gas-phase ion-pair formation e⁻ + SnCl4(SMe2) → SnCl3(SMe2)⁺ + Cl⁻ + e⁻ by r2SCAN-D4//ωB97X-D3(BJ) (remark: not checked against measurements) → minimum energy thermochemically required for the reaction at 0 K 6.56 eV
the gas-phase reaction CoCp(CO)(NMe3) → CoCp(CO) + NMe3 by PBE0-D3(BJ) (remark: this method missed its lab check; a ground state's spin is unsure) → DH_298 (bond dissociation enthalpy) 56.1 kJ mol⁻¹, reaction entropy ΔS$_{r}$ (298 K, 1 bar) 151 J/(mol K)